Compound; Symmetry; Functional; Result
RbBa(NH₂)₃; C2/c; r2SCAN; "elastic constant C11 19.2 GPa; elastic constant C12 13.1 GPa; elastic constant C13 9.8 GPa; elastic constant C22 31.8 GPa; elastic constant C23 15.4 GPa; elastic constant C33 47.6 GPa"
CoMoF₆; R3̄; r²SCAN+U shifted to the HSE06 gap; "static index of refraction (electronic only) 1.63; ε_inf 2.66; n(589 nm) 1.68; birefringence in the long-wavelength limit 0.014; Δn(589 nm) 0.009; photon energy hν at the 1 per micron onset of direct absorption 2.83 eV"
TaMn2Pt8; C2/m; r2SCAN; density of states at the Fermi level 0.71 per eV per atom
Y₃GeN₂; P6₃/mmc; r2SCAN; "Y 4d orbital occupancy per atom 1.7; occupied Y 4d band center relative to the Fermi level -2.98 eV; Ge 4s orbital occupancy per atom 1.5; occupied Ge 4s band center relative to the Fermi level -8.15 eV; Ge 4p orbital occupancy per atom 2.8; occupied Ge 4p band center relative to the Fermi level -2.00 eV"
Li₄RhIrGa₂; P4̄m2; r2SCAN; density of states at the Fermi level 0.29 per eV per atom
Cs₄Sb₂S₅; Cm; r²SCAN+rVV10; "m*_DOS (electrons) 2.6 m_e; conduction band effective density of states N_c at 300 K 1.1e+20 per cm³; energy difference between the first and second conduction bands 0.26 eV; m_h* 3.6 m_e; DOS effective mass m*_DOS (holes) 3.3 m_e; effective density of states in the valence band at 300 K 1.5e+20 per cm³"
Ba₁₀TiRu₄O₂₀; Fmm2; r2SCAN; "elastic constant C44 42.6 GPa; elastic constant C55 75.9 GPa; elastic constant C66 42.6 GPa"
RbCr4O8; I4/m; r²SCAN+U; "interband ε_2 at 3 eV 0.61; interband ε_2 at 5 eV 6.9"
Ba₂PdSn₂; C2/m; r2SCAN; density of states at the Fermi level 0.35 per eV per atom
BaTi(AsO₄)₂; C2/m; r²SCAN + SOC; r2SCAN band gap with spin-orbit coupling 3.04 eV
RhZnSn; P4/nmm; r2SCAN; "elastic constant C11 156 GPa; elastic constant C12 145 GPa; elastic constant C13 107 GPa; elastic constant C33 190 GPa; elastic constant C44 58.4 GPa; elastic constant C66 103 GPa"
CoAsTe; Pmn2₁; r2SCAN; "ε_1 at 633 nm 20; imaginary part of the relative permittivity at 633 nm 23"